{"formula": "adsorbate-free Si(001)-2×1 with one Ge atom on the nearest crystallographically similar top site not bonded to the site", "case": "reaction SiH4(g) → SiH3* + H* (dissociative adsorption) at the two atoms of one dimer (bare Si and bare Si), 2.36 nm² supercell", "xc": "transition-state theory on RPBE//r²SCAN+rVV10", "remark": "r2SCAN+rVV10 missed its lab check on barriers", "log10 of the rate in s⁻¹ per unoccupied site for gas-phase reactant at 1 Torr crossing the barrier at 400 °C": -0.1, "log10 of the rate in s⁻¹ per unoccupied site for gas-phase reactant at 1 Torr crossing the barrier at 600 °C": 0.7, "log10 of the rate in s⁻¹ per unoccupied site for gas-phase reactant at 1 Torr crossing the barrier at 800 °C": 1.2, "log10 of the rate in s⁻¹ per unoccupied site for gas-phase reactant at 1 Torr crossing the barrier at 1000 °C": 1.5}
{"formula": "a-In2O3", "case": "In atom (neighbours O at 2.05, 2.13, 2.19 and 2.20 Å; H at 1.88 Å; nearest metal In at 3.32 Å; 1.88 Å from the defect) at an O vacancy holding one H (charge +1; as H on metal; the missing O was bonded to 3 In; nearest metals In at 2.2 Å, In at 2.2 Å, In at 2.3 Å, In at 3.8 Å and In at 3.8 Å)", "xc": "LAK ΔSCF on r²SCAN geometries", "remark": "not checked against measurements; a learned potential made the glass; without the cell's charged background, about 0.2 eV higher per unit of positive charge", "In 3d binding energy relative to the average for indium in the defect-free film [eV]": 0.29}
{"formula": "diamond cubic Si", "sg": "Fd-3m", "case": "Mn on Si's site, net spin 3 μB at charge 0 and 4 μB at charge -1", "xc": "DFT (r2SCAN)", "remark": "may be a broken-symmetry spin state; such energies were too low in their lab check", "vertical transition energy for radiative electron capture, initial charge state 0 [eV]": 0.18, "vertical absorption energy for exciting an electron from the defect at charge -1 to the conduction band [eV]": 0.32, "Eem for hole capture at q = -1 (vertical, if radiative) [eV]": 0.45, "vertical absorption energy for exciting a valence band electron to the defect at charge 0 [eV]": 0.59}
{"formula": "stepped (0001) surface of 4H-SiC (bilayer step height), all other surface sites capped by H", "case": "reaction CH3* + H* → CH2* + H2(g) (elimination from an adsorbed fragment; the group's H leaves with the other site's H) at an atom of a step's edge and the lower terrace's nearest (C-CH3 and Si-H), 2.62 nm² supercell", "xc": "RPBE//r²SCAN+rVV10", "remark": "not checked against measurements", "forward activation energy [eV]": 3.34, "energy barrier of the reverse surface reaction, from adsorbed products [eV]": 1.69}
{"formula": "amorphous phase of In-Ga-Zn-O with 2:1:1 cation stoichiometry", "case": "O atom (bonded to 1 In and 2 Ga at 1.83 to 2.23 Å), pristine structure from quench run 3", "xc": "HSE06 on r²SCAN geometries", "remark": "such values missed their lab check; a learned potential made the glass", "¹⁷O C_Q [MHz]": 5.92}
{"formula": "Ir_6 cluster on α-cristobalite SiO2(101) (4.9 NH2/nm²)", "case": "best structure from the search, no reaction with the substrate", "xc": "rev-vdW-DF2", "remark": "the same calculation in r2SCAN+rVV10 missed its lab check; may include a change of the surface itself; the program warned about an electronic state; the surface is metastable, as it has a lower form", "island binding energy per atom with respect to well-separated adatoms (> 0 if bound) [eV]": 1.55, "energy per atom relative to the bulk metal [eV]": 2.94, "mean adsorption energy per atom relative to free atoms (positive = exothermic) [eV]": 4.77}
{"formula": "on Ru(10-15), the step Ru(cyclo-C(CH2CH2)CHCHCHCHCH)(a) → Ru(a) + cyclo-C(CH2CH2)CHCHCHCHCH(a)", "xc": "optB88-vdW//rev-vdW-DF2", "remark": "this method puts whole depositions too far uphill", "reaction energy for separately adsorbed reactants and products [eV]": 0.24}
{"formula": "bare (0001) face of beta-Si3N4", "case": "C atom (bonded to 3 H and Al, and to Si of the surface; one of 2 alike) of intact adsorbed AlMe3, surface concentration Γ = 0.67 nm⁻²", "xc": "PBEsol ΔSCF on r²SCAN+rVV10 geometries", "remark": "its lab check passed, but had no case like this; the surface is metastable, as it has a lower form; at best metastable, as a reacted form is lower", "C 1s BE (vs. E_vac of the adsorbate-free surface, one-point calibration to experiment) [eV]": 290.35}
{"formula": "H2 on O-precovered Rh(111) (9.9 O/nm²)", "case": "supercell area of 1.01 nm²", "xc": "rev-vdW-DF2", "remark": "this method missed its lab check on clean surfaces; it may split as it lands; the search may have missed a lower arrangement of the layer; it binds differently on the clean surface", "change in adsorption energy relative to the clean surface (positive = weaker binding) [eV]": 0.39}
{"formula": "the aqueous equilibrium [Cr(H2O)6]³⁺ + H3SiO4⁻ ⇌ [Cr(H3SiO4)(H2O)5]²⁺ + H2O", "case": "ligand, in any protonation state: silicate", "xc": "PBE0-D3(BJ)/SMD//B3LYP-D4 with 12 explicit outer waters", "remark": "the same calculation in ωB97M-V/SMD missed its lab check; the method's mean absolute error on like measurements is 2.2 log units", "log K for binding at 25 °C": 5.2}
{"formula": "rutile SnO2", "sg": "P42/mnm", "case": "interstitial Mn", "xc": "DD-RSH-CAM", "remark": "a lower state may be missing; this method missed its lab check on levels", "luminescence band width at 300 K for capture of a hole by the defect with charge +2 [eV]": 0.79}
{"formula": "F-doped amorphous In-Zn-O (one F_O, In:Zn = 5:1)", "case": "at the position of a host O atom formerly bound to In (2.09 Å), In (2.10 Å) and In (2.16 Å)", "xc": "DD-PBE0", "remark": "a learned potential made the glass; not checked against measurements; one site in one model; may include the glass's own relaxation; the ion has left its site, so it's more like an interstitial near a neutral vacancy", "(+/−) CTL below the CBM [eV]": -0.84}